Compound; Symmetry; Case; Method; Remark; Result
aqueous conversion of [FeF(OH)(H2O)4] (octahedral, quintet) to [FeF(OH)(H2O)3] (square pyramidal, quintet); -; balanced by liquid water; LC-ωPBE-D3(BJ)/SMD//B3LYP-D4 with no outer waters; not checked against measurements; standard-state Gibbs free energy change (25 °C) -8.3 kJ mol⁻¹
Ce-alloyed polar Pca2₁ Hf0.5Zr0.5O2 with Ce on 6.25% of cation sites; -; (001) film at +3% biaxial strain, one quasi-random Hf15Zr15Ce2O64 cell; r2SCAN+rVV10; -; "CN_eff(Ce) 6.6; d_mean(Ce), bond length 2.288 Å; CN_eff(Hf) 6.4; d_mean(Hf), bond length 2.145 Å; CN_eff(Zr) 6.4; d_mean(Zr), bond length 2.158 Å"
F-decorated O vacancy near the interface of amorphous HfO2 on amorphous InGaZn4O7; -; 1.8 Å into the amorphous InGaZn4O7 from interface 1; DFT (r2SCAN); "one site in one model; a lower structure may be missing; not checked against measurements"; "reaction energy for defect passivation using F2 molecules as source or sink of atoms, Fermi level at the middle of the amorphous InGaZn4O7 band gap (exothermic negative) -2.95 eV; reaction energy of passivation by HF with release of 1/2 H2, Fermi level at midgap of amorphous InGaZn4O7 (negative = exothermic) -0.14 eV"
nitrogen vacancy near the SiO2/GaN(1-100) interface; -; 4.4 Å into the GaN from interface 2, at a site bonded to 4 Ga; hybrid DFT (HSE06); "one site in one model; a metastable level; this method missed its lab check"; "Fermi level position above the GaN VBM where the stable charge state changes between +3 and +2 0.37 eV; trap depth below the GaN conduction band edge, +3/+2 transition 2.84 eV; ε(+3/+2) − E_VBM, a-SiO2 1.64 eV; thermodynamic transition level (+3/+2), energy below the conduction band minimum of amorphous SiO2 5.83 eV; Fermi level position above the GaN VBM where the stable charge state changes between +2 and +1 0.33 eV; trap depth below the GaN conduction band edge, +2/+1 transition 2.88 eV"
the aqueous cleavage of the Si-F bond of Si(OH)2F-F by water; -; 3 further explicit waters, in pure water, associative path; LC-ωPBE-D3(BJ)/SMD//B3LYP-D4; this method missed its lab check; "Gibbs free energy of association of the separated reactants into the reactant complex at 25 °C 6.8 kJ mol⁻¹; Gibbs free energy of the first transition state (Si-O bond formation) relative to the separated reactants at 25 °C 29.0 kJ mol⁻¹; relative Gibbs energy of intermediate 1 (adduct, 25 °C, separated reactants = 0) 13.9 kJ mol⁻¹; relative free energy of the second transition structure (H transfer) at 25 °C, with the sum of the isolated reactants set to zero 23.1 kJ mol⁻¹; Gibbs energy ΔG of the 2nd intermediate (addition complex) relative to the infinitely separated reactants at 25 °C 25.3 kJ mol⁻¹; ΔG‡(TS3) relative to separated reactants (Si–F scission + 2 H transfers, 25 °C) 43.9 kJ mol⁻¹"
SiCl4 on the bare IrO2(110) surface; -; coverage 0.83 per nm², intact; rev-vdW-DF2; "the thin slab distorts; at best metastable, as a reacted form is lower in r2SCAN+rVV10"; shortest bond from adsorbate Cl to surface Ir 2.46 Å
clean (101) facet of anatase-phase TiO2; -; ordered monolayer of the carboxylic acid C5H10O2 (R-COOH → RCOO* + H*, R = butyl, H* on a surface anion), 3.45 molecules per nm², 2 per cell; rev-vdW-DF2; "this kind of calculation missed its lab check; such changes were mostly too negative"; work function change upon coating (vacuum level shift, no band bending) -1.25 eV
O vacancy near the SiO2/Si3N4 interface; -; 5.2 Å into the amorphous SiO2 from interface 2, at a site bonded to 2 Si; hybrid DFT (HSE06); one site in one model; "net magnetic moment (spin only) in charge state 0 0.00 μ_B; nearest Si–Si spacing across the vacancy for q = 0 2.43 Å"
fluorine substituting for oxygen in amorphous indium gallium oxide with In:Ga = 3:1; -; at an O site originally bonded to In at 2.06 Å, In at 2.07 Å, In at 2.10 Å, Fermi level at the conduction band minimum, against ½F2 and ½O2; hybrid DFT (HSE06); "a learned potential made the glass; not checked against measurements; one site in one model; in a larger cell the conduction band may take its electrons"; defect formation energy E^f[X^q] for q = -1 0.58 eV
amorphous Si3N4 bearing 4.3 NH2 groups and 4.3 NH groups per square nanometer; -; Si atom (bonded to 3 Cl and Si) of intact adsorbed Si2Cl6, coverage 0.86 per nm²; r2SCAN+rVV10; "one small patch, and a learned potential made the glass; the surface is metastable, as it has a lower form"; "minimum bond distance r_min(Si–Cl) 2.04 Å; length of the longest silicon–chlorine bond 2.07 Å; interatomic distance between bonded Si atoms 2.36 Å; perpendicular height above the outermost heavy atom of the adsorbate-free substrate 1.7 Å"
the aqueous cleavage of the Al-O bond of Al(OH)2(H2O)-OSi(OH)3 (a cluster model of a silicate of Al) by Cl⁻; -; 3 further explicit waters, etchant at 1 mol/L, a path on which the metal first binds the new group; r2SCAN-D4/SMD//B3LYP-D4; "this method missed its lab check; the metal has fewer neighbors than in many solids, so may react far more easily than its film; the metal may hold too few waters; ωB97M-V's barriers on metals are below measured ones; forms with a further bridge, which can be much lower, were left out"; "overall free-energy barrier ΔG‡ (25 °C, largest climb from the reactants or any earlier minimum) 59.3 kJ mol⁻¹; log10 of the reaction rate per bond in 1/s from the Eyring equation at 25 °C with 1 M etchant 2.4"
*SiF2I2 → *SiF2I + *I on t-MoSi2(112) (tetragonal phase, Si-terminated); -; -; harmonic transition-state theory on optB88-vdW//rev-vdW-DF2; the same calculation in rev-vdW-DF2 missed its lab check on barriers; "log10 of the forward rate constant in s⁻¹ at 200 °C 10.2; log10 of the forward rate constant in s⁻¹ at 300 °C 10.6; log10 of the forward rate constant in s⁻¹ at 400 °C 10.9; base-10 logarithm of the per-site reverse rate constant in s⁻¹ at 300 °C and unit coverages -2.3; log10 of the reaction probability per gas-surface collision at 300 °C -1.1"
amorphous Si4O5N2; -; one Xe atom; transition-state theory on rev-vdW-DF2 on r2SCAN+rVV10 geometries; "not checked against measurements; a learned potential made the glass; uncertain by an order of magnitude or more; a real film may be far more permeable"; "dilute-gas permeability at 25 °C (log10 of the value in mol/(m s Pa), median of 5 cells) -88.0; dilute-gas permeability at 200 °C (log10 of the value in mol/(m s Pa), median of 5 cells) -60.8; dilute-gas permeability at 400 °C (log10 of the value in mol/(m s Pa), median of 5 cells) -47.0; dilute-gas permeability at 900 °C (log10 of the value in mol/(m s Pa), median of 5 cells) -33.0"
bare TiN(100); -; "reaction [C4H10N]* + Ru(tmm)(CO)3 → [C4H10N]Ru(tmm)(CO)2* + CO (Ru(tmm)(CO)3 = tricarbonyl(trimethylenemethane)ruthenium) at a full inhibitor layer of butylamine (bound by BuNH2 → C4H10N* + ½ H2; 5.6 per nm²), 1.78 nm² cell, gas at 10 Pa"; transition-state theory on rev-vdW-DF2//r2SCAN+rVV10; "not checked against measurements; from a constrained structure, not a true saddle; its electronic state is in doubt; the final products' energy is unknown; with estimated vibrations"; "log10 of the net rate per site in s⁻¹ at 150 °C, ignoring competing reactions -47.7; log10 of the net rate per site in s⁻¹ at 250 °C, ignoring competing reactions -39.0; log10 of the net rate per site in s⁻¹ at 350 °C, ignoring competing reactions -33.1"
*Al(CH3O)(CH3) → *Al(CH3O) + *CH3 on the Al-terminated (110) facet of Al3Ta; -; -; harmonic transition-state theory on RPBE//rev-vdW-DF2; -; "log10 of the forward rate constant in s⁻¹ at 200 °C 0.2; log10 of the forward rate constant in s⁻¹ at 300 °C 2.2; log10 of the forward rate constant in s⁻¹ at 400 °C 3.7; base-10 logarithm of the per-site reverse rate constant in s⁻¹ at 300 °C and unit coverages 10.2"
NiCl2 surface with (10-14) orientation; -; ligand transfer Cl* + HCOOH → HCOO* + HCl, which hands HCOO to a top Ni atom (originally bonded to 5 Cl), 1.44 nm² cell; HSE06-D3(BJ)//r2SCAN+rVV10; "r2SCAN+rVV10 missed its lab check on barriers; a lower path may exist"; "intrinsic activation energy (relative to the adsorbed reactant) 1.20 eV; saddle-point energy relative to the separated reactants 0.30 eV; reverse reaction barrier with the products still adsorbed 0.03 eV; highest overall barrier between any state and a later state, with the desorption step counted 1.41 eV"
first transition state of Ta-O bond breaking in the aqueous etching of Ta2O5 by H2SO4 (modeled with the TaO(OH)2-OTaO(OH)2 cluster); -; "3 further explicit waters, etchant at 1 mol/L, its parts already together, a path on which the metal first binds the new group; at this point: Ta-O forms and H transfer"; ωB97M-V/SMD//B3LYP-D4; -; "Ta-O WBO (bond to leaving group) 0.94; q_IAO(central Ta) 2.04 e; partial charge on the leaving oxygen from intrinsic atomic orbital analysis -0.79 e; Ta-O WBO (bond being formed) 0.05"
added oxygen atom in amorphous Mo2C; -; in one cell, at the highest saddle of the easiest endless path, with nearby atoms Mo 1.94, Mo 1.94, Mo 2.01 Å away, without zero-point energy; DFT (r2SCAN); "not checked against measurements; for H in metallic glasses such barriers are mostly above the measured ones; a learned potential made the glass"; "energy barrier to permeation per permeating atom measured from gas-phase O2 (S = 1) -0.08 eV; diffusion activation energy E_D 2.63 eV"
bare Ru(0001); -; inhibitor layer of CF3COOH (bound by CF3COOH → C2O2F3* + ½ H2), 1.57 nm² cell; rev-vdW-DF2//r2SCAN+rVV10; r2SCAN+rVV10 missed its lab check on layers' densities and losses; "reaction energy per molecule for raising the grafting density from 0 to 0.6 nm⁻² -1.36 eV; reaction energy per molecule for raising the grafting density from 0.6 to 1.3 nm⁻² -1.47 eV; reaction energy per molecule for raising the grafting density from 1.3 to 1.9 nm⁻² -1.61 eV; reaction energy per molecule for raising the grafting density from 1.9 to 2.5 nm⁻² -1.53 eV; reaction energy per molecule for raising the grafting density from 2.5 to 3.8 nm⁻² -1.56 eV; reaction energy per molecule for raising the grafting density from 3.8 to 4.4 nm⁻² -1.57 eV"
Ni(PF3)2 adsorbate on Ni-terminated δ-Ni2Si(100) (lattice axes b < a < c); -; -; optB88-vdW//rev-vdW-DF2; "the same calculation in rev-vdW-DF2 missed its lab check; some starts fell apart, so it may be short-lived"; energy of formation from Ni(s), HF(g), PH3(g) and H2(g) -5.26 eV
clean (2 × 1) Si(001) surface; -; band of the As-H stretch of AsH2 bonded to Si (2 modes per cell) at the reacting site after the step AsH3(g) → AsH2* + H* (at the two atoms of one dimer (bare Si and bare Si)), 2.4 nm² cell; r2SCAN+rVV10; the product may have lower forms; "average length of the bonds undergoing the stretching vibration 1.526 Å; longitudinal Cartesian force constant between the bonded atoms 16.2 eV/Å²"
monoclinic (P21/c) HfO2 with Ce on 6.25% of the cation sites; -; stress-free, one quasi-random Hf30Ce2O64 cell; r2SCAN+rVV10; -; "average Bader charge of Ce 2.41 e; average Bader charge of Hf 2.72 e; average Bader charge of O -1.35 e"
Mg4Rh7P6; Im-3m, cubic; r2SCAN structure; DFT (r2SCAN); -; "ballistic conductance per unit area across the (001) plane 0.234 ×10¹⁵ S/m²; ballistic conductance per unit area across the (110) plane 0.249 ×10¹⁵ S/m²; ballistic conductance per unit area across the (111) plane 0.258 ×10¹⁵ S/m²"
the second transition state in the aqueous cleavage of the Si-O bond of Si(CH3)2F-OSiH3 (a cluster model of a low-k organosilicate) by HF2⁻; -; "3 further explicit waters, etchant at 1 mol/L, associative path; at this point: Si-O breaks and H transfer"; ωB97M-V/SMD//B3LYP-D4; -; "Si-O WBO (bond to leaving group) 0.33; q_IAO(central Si) 1.76 e; partial charge on the leaving oxygen from intrinsic atomic orbital analysis -0.92 e"
gas-phase abstraction Ru(EtCp)2 + H → Ru(cyclo[C(CH2CH2)CHCHCHCH])(EtCp) + H2; -; -; transition-state theory with Eckart tunneling on ωB97M-V//ωB97X-D3(BJ); not checked against measurements; "log10 of the reaction efficiency k/k_coll at 100 °C in the high-pressure limit -7.1; log10 of the reaction efficiency k/k_coll at 200 °C in the high-pressure limit -6.1; log10 of the reaction efficiency k/k_coll at 300 °C in the high-pressure limit -5.4; log10 of the reaction efficiency k/k_coll at 400 °C in the high-pressure limit -4.9"
(111) surface of iridium with 25% of its fcc hollows occupied by oxygen in a 2×2 superstructure; -; Si atom (bonded to 3 C and Cl) of intact adsorbed SiMe3Cl, coverage 0.98 per nm²; PBEsol ΔSCF on r2SCAN+rVV10 geometries; "its lab check passed, but had no case like this; at best metastable, as a reacted form is lower"; Si 2p3/2 BE (vs. E_F, one-point calibration to experiment) 100.83 eV
c-boron nitride; -; cobalt at the boron position (Co_{B}), charge -1, 3 unpaired electrons, no free-carrier scattering, 1e20 defects/cm³; HSE06 (partly with r2SCAN force constants) + T-matrix and Boltzmann transport; "the same calculation in r2SCAN missed its lab check on dopants that give free carriers; leaves out scattering by the defect's spin or reorientation"; lattice thermal conductivity κ_L at room temperature in the mass-only approximation for defect scattering 400 W/(m K)
gaseous GeH2(OMe)2; -; name: dimethoxygermane; ωB97M-V//ωB97X-D3(BJ); the ion is at best metastable; "Ge 4p character of the added electron's orbital in the geometry-optimised anion 48 %; O 2p character of the added electron's orbital in the geometry-optimised anion 26 %; Ge 4s character of the added electron's orbital in the geometry-optimised anion 16 %; H 1s character of the added electron's orbital in the geometry-optimised anion 4 %; RMS radius of the excess-electron orbital in the relaxed anion 1.9 Å"
an isolated pair of neutral Sc and Ru atoms; -; lowest electronic state found, classical scattering by the repulsive part of the potential, by centre-of-mass energy; scalar-relativistic ωB97M-V; not checked against measurements; "transport cross section at 100 eV 3.63 Å²; transport cross section at 300 eV 2.36 Å²; transport cross section at 1000 eV 1.33 Å²; transport cross section at 3000 eV 0.670 Å²"
an isolated pair of neutral P and Ga atoms; -; lowest electronic state found, spin-unrestricted; scalar-relativistic ωB97M-V; unlike r2SCAN's; net number of unpaired spins at a separation of 1.8 Å 0.00
electron-induced heterolytic cleavage IrH(PF3)4 → Ir(PF3)4⁺ + H⁻ in the gas phase; -; -; B2GP-PLYP-D3(BJ)//ωB97X-D3(BJ); not checked against measurements; E_th (thermochemical, 0 K) 10.00 eV
hydroxylated monoclinic HfO2(-111), with 2.3 terminal OH and 2.3 bridging OH per nm²; -; "reaction (O)2Hf(NMe2)2* + H2O → (O)2Hf(NMe2)(OH)* + HNMe2 (co-reactant's ligand exchange; following O-H* + Hf(NMe2)4 → O-Hf(NMe2)3* + HNMe2 and then O-H* + O-Hf(NMe2)3* → (O)2Hf(NMe2)2* + HNMe2; the grafted Hf is bonded to four O of the surface), 1.31 nm² cell"; transition-state theory on RPBE//r2SCAN+rVV10; "r2SCAN+rVV10 missed its lab check on barriers; the barrier may be largely the molecule's release from another site; the products lie above the transition state"; "log10 of the surface reaction rate constant in s⁻¹, starting from the adsorbed state, at 100 °C 7.4; log10 of the surface reaction rate constant in s⁻¹, starting from the adsorbed state, at 200 °C 8.5; log10 of the surface reaction rate constant in s⁻¹, starting from the adsorbed state, at 300 °C 9.3; log10 of the surface reaction rate constant in s⁻¹, starting from the adsorbed state, at 400 °C 9.8"